First-principles data

| Crystal | Symmetry | Case | Method | Remark | Magnetic moment [μB per atom] |
|---|---|---|---|---|---|
| BiVS<sub>4</sub> | P-6m2, no. 187 | - | LDA | - | 0.1 |
| Ba<sub>2</sub>FeNbO<sub>6</sub> | P4/mmm, no. 123 | P4/mmm configuration, 33% heteroatomic pairs | LDA+U | not the ground state | 0.5 |
| Pb<sub>2</sub>RuNbO<sub>6</sub> | P4/mmm, no. 123 | - | PBEsol | - | 0.1 |
| TaMnMoP<sub>3</sub> | R3, no. 146 | same cell size and shape as TaWMoP<sub>3</sub> | AM05 | - | 0.3 |